r2SCAN+rVV10 run on coherently strained Fe on Rh(100) finished: biaxial misfit strain (positive if stretched) (against its own bcc (100)) = -6.2 %
r2SCAN+rVV10 run on pseudomorphic Ni on fcc Co(111) finished: biaxial misfit strain (positive if stretched) (against its own fcc (111)) = 1.1 %